Computed values

When Sc8CSe4S3 [R-3m] is calculated with r²SCAN, the mean Bader charge on scandium atoms is 1.64 e, the mean Bader charge on carbon atoms is -2.41 e, the mean Bader charge on selenium atoms is -1.43 e and the mean Bader charge on sulfur atoms is -1.65 e. We ran r²SCAN on ScNiAl [#62] and found that its mean Bader charge on scandium atoms is 1.51 e, its mean Bader charge on nickel atoms is -2.57 e and its mean Bader charge on aluminum atoms is 1.06 e. When Cd$_{2}$Ge$_{7}$O$_{16}$ [#117] is calculated with r²SCAN, the mean Bader charge on cadmium atoms is 1.44 e, the mean Bader charge on germanium atoms is 2.53 e and the mean Bader charge on oxygen atoms is -1.29 e. We ran r2SCAN+rVV10 on C$_{19}$H$_{21}$NO$_{3}$ [#1] and found that its mean Bader charge on carbon atoms is 0.18 e, its mean Bader charge on hydrogen atoms is 0.07 e, its mean Bader charge on oxygen atoms is -1.20 e and its mean Bader charge on nitrogen atoms is -1.32 e. We ran r2SCAN+U on ilmenite-type MnSnO3 [R-3] and found that its mean Bader charge on manganese atoms is 1.55 e, its mean Bader charge on tin atoms is 2.52 e and its mean Bader charge on oxygen atoms is -1.36 e. When Pd$_{7}$Al$_{3}$ [#12] is calculated with r²SCAN, the mean Bader charge on palladium atoms is -0.82 e and the mean Bader charge on aluminum atoms is 1.91 e. We ran r²SCAN on YPd$_{9}$Zn$_{2}$ [#123] and found that its mean Bader charge on yttrium atoms is 1.74 e, its mean Bader charge on palladium atoms is -0.32 e and its mean Bader charge on zinc atoms is 0.57 e. We ran r²SCAN on LaSc$_{2}$Zr [#160] and found that its mean Bader charge on lanthanum atoms is -0.27 e, its mean Bader charge on scandium atoms is 0.76 e and its mean Bader charge on zirconium atoms is -1.16 e. When Sr2MnRh3As4 [P-4m2] is calculated with r²SCAN, the mean Bader charge on strontium atoms is 1.40 e, the mean Bader charge on manganese atoms is 0.77 e, the mean Bader charge on rhodium atoms is -0.50 e and the mean Bader charge on arsenic atoms is -0.51 e. We ran r²SCAN on TlCdHfF$_{7}$ [#63] and found that its mean Bader charge on thallium atoms is 0.92 e, its mean Bader charge on cadmium atoms is 1.56 e, its mean Bader charge on hafnium atoms is 2.92 e and its mean Bader charge on fluorine atoms is -0.77 e. When FeCo3Ir [C2/m] is calculated with r²SCAN, the mean Bader charge on iron atoms is 0.45 e, the mean Bader charge on cobalt atoms is 0.16 e and the mean Bader charge on iridium atoms is -0.95 e. When CrRu$_{3}$ [#25] is calculated with r²SCAN, the mean Bader charge on chromium atoms is 0.80 e and the mean Bader charge on ruthenium atoms is -0.27 e. We ran r²SCAN on CsLa(NH2)4 [Cc] and found that its mean Bader charge on cesium atoms is 0.83 e, its mean Bader charge on lanthanum atoms is 2.14 e, its mean Bader charge on nitrogen atoms is -1.37 e and its mean Bader charge on hydrogen atoms is 0.31 e. We ran r²SCAN on ZrPtAuZn [#216] and found that its mean Bader charge on zirconium atoms is 1.85 e, its mean Bader charge on platinum atoms is -1.30 e, its mean Bader charge on gold atoms is -0.98 e and its mean Bader charge on zinc atoms is 0.43 e. We ran r2SCAN+rVV10 on RbKReBr6 [P-31c] and found that its mean Bader charge on rubidium atoms is 0.86 e, its mean Bader charge on potassium atoms is 0.87 e, its mean Bader charge on rhenium atoms is 1.51 e and its mean Bader charge on bromine atoms is -0.54 e. We ran r²SCAN on Mg$_{2}$Ru$_{5}$B$_{4}$ [#55] and found that its mean Bader charge on magnesium atoms is 1.63 e, its mean Bader charge on ruthenium atoms is -0.41 e and its mean Bader charge on boron atoms is -0.30 e. We ran r²SCAN on Ca$_{2}$ZnSn$_{2}$ [#12] and found that its mean Bader charge on calcium atoms is 1.36 e, its mean Bader charge on zinc atoms is -0.29 e and its mean Bader charge on tin atoms is -1.22 e. We ran r²SCAN on AgPtIO6 [P-31c] and found that its mean Bader charge on silver atoms is 0.87 e, its mean Bader charge on platinum atoms is 1.65 e, its mean Bader charge on iodine atoms is 3.36 e and its mean Bader charge on oxygen atoms is -0.98 e. When TaZn$_{3}$ [#221] is calculated with r²SCAN, the mean Bader charge on tantalum atoms is 0.86 e and the mean Bader charge on zinc atoms is -0.29 e. We ran r²SCAN on Sc$_{2}$BiP [#166] and found that its mean Bader charge on scandium atoms is 1.62 e, its mean Bader charge on bismuth atoms is -1.37 e and its mean Bader charge on phosphorus atoms is -1.87 e. When C$_{14}$H$_{11}$NO [#2] is calculated with r2SCAN+rVV10, the mean Bader charge on carbon atoms is 0.11 e, the mean Bader charge on hydrogen atoms is 0.10 e, the mean Bader charge on oxygen atoms is -1.24 e and the mean Bader charge on nitrogen atoms is -1.34 e. When Sr$_{2}$FePtO$_{6}$ [#14] is calculated with r2SCAN+U, the mean Bader charge on strontium atoms is 1.63 e, the mean Bader charge on iron atoms is 1.94 e, the mean Bader charge on platinum atoms is 1.79 e and the mean Bader charge on oxygen atoms is -1.17 e. We ran r²SCAN on NaPd4As3 [Imm2] and found that its mean Bader charge on sodium atoms is 0.83 e, its mean Bader charge on palladium atoms is -0.17 e and its mean Bader charge on arsenic atoms is -0.05 e. When Ir$_{5}$Al [#65] is calculated with r²SCAN, the mean Bader charge on iridium atoms is -0.45 e and the mean Bader charge on aluminum atoms is 2.27 e.